formula, system, method, remark, result
isolated Cl⁰–Ta⁰ atom pair, "state: lowest found, energy reference: free atoms", scalar-relativistic LDA, "not checked against measurements; lacks spin-orbit coupling, which matters here", pair potential V(r) at r = 1.6 Å 3.444 eV; pair potential V(r) at r = 1.8 Å -2.691 eV; pair potential V(r) at r = 2 Å -4.877 eV
isolated Kr⁰–Rh⁰ atom pair, "state: lowest found, energy reference: free atoms", scalar-relativistic ωB97M-V, not checked against measurements, pair potential V(r) at r = 0.3 Å 9878.7 eV; pair potential V(r) at r = 0.35 Å 6644.2 eV; pair potential V(r) at r = 0.4 Å 4706.4 eV; pair potential V(r) at r = 0.45 Å 3345.2 eV; pair potential V(r) at r = 0.5 Å 2386.5 eV; pair potential V(r) at r = 0.6 Å 1316.0 eV
an isolated pair of neutral Kr and Hf atoms, "lowest electronic state found, relative to the separate atoms", scalar-relativistic MP2, "not checked against measurements; lacks spin-orbit coupling, which matters here", pair potential V(r) at r = 1.1 Å 141.0 eV; pair potential V(r) at r = 1.2 Å 94.29 eV; pair potential V(r) at r = 1.3 Å 63.32 eV; pair potential V(r) at r = 1.4 Å 43.14 eV; pair potential V(r) at r = 1.5 Å 29.69 eV; pair potential V(r) at r = 1.6 Å 20.66 eV
isolated Mg⁰–Al⁰ atom pair, "state: lowest found, energy reference: free atoms", scalar-relativistic ωB97M-V, not checked against measurements, pair potential V(r) at r = 0.35 Å 1040.4 eV; pair potential V(r) at r = 0.4 Å 753.2 eV; pair potential V(r) at r = 0.45 Å 568.9 eV; pair potential V(r) at r = 0.5 Å 447.3 eV; pair potential V(r) at r = 0.6 Å 282.3 eV; pair potential V(r) at r = 0.7 Å 166.3 eV
an isolated pair of neutral O and Ni atoms, "lowest electronic state found, relative to the separate atoms", scalar-relativistic Hartree-Fock, not checked against measurements, pair potential V(r) at r = 0.4 Å 885.2 eV; pair potential V(r) at r = 0.45 Å 611.5 eV; pair potential V(r) at r = 0.5 Å 428.8 eV; pair potential V(r) at r = 0.6 Å 223.1 eV; pair potential V(r) at r = 0.7 Å 125.4 eV; pair potential V(r) at r = 0.8 Å 74.45 eV
an isolated pair of neutral Ca and Zr atoms, "lowest electronic state found, relative to the separate atoms", scalar-relativistic ωB97M-V, not checked against measurements, pair potential V(r) at r = 1.2 Å 58.21 eV; pair potential V(r) at r = 1.3 Å 39.29 eV; pair potential V(r) at r = 1.4 Å 26.61 eV; pair potential V(r) at r = 1.5 Å 17.97 eV; pair potential V(r) at r = 1.6 Å 12.11 eV; pair potential V(r) at r = 1.8 Å 5.355 eV
isolated Ga⁰–Au⁰ atom pair, "state: lowest found, energy reference: free atoms", scalar-relativistic PBE0, not checked against measurements, pair potential V(r) at r = 0.35 Å 8474.7 eV; pair potential V(r) at r = 0.4 Å 5796.7 eV; pair potential V(r) at r = 0.45 Å 4093.3 eV; pair potential V(r) at r = 0.5 Å 2937.6 eV; pair potential V(r) at r = 0.6 Å 1540.1 eV; pair potential V(r) at r = 0.7 Å 855.3 eV
an isolated pair of neutral Cl and Cs atoms, "lowest electronic state found, relative to the separate atoms", scalar-relativistic CCSD(T), not checked against measurements, pair potential V(r) at r = 0.9 Å 260.3 eV; pair potential V(r) at r = 1 Å 180.2 eV; pair potential V(r) at r = 1.1 Å 125.6 eV; pair potential V(r) at r = 1.2 Å 86.91 eV; pair potential V(r) at r = 1.3 Å 59.27 eV; pair potential V(r) at r = 1.4 Å 40.42 eV